DFT results

formula	space group	theory	remark	energy of mixing from Po2As2Se and Po2Bi2Se in the R-3m structure [meV/atom]
Po6Bi2As4Se3	C2/m	SCAN+rVV10	doubtful: it includes the strain energy of another functional's geometry	28.70
Po6Bi4As2Se3	C2/m	B3PW91	doubtful: it includes the strain energy of another functional's geometry	4.245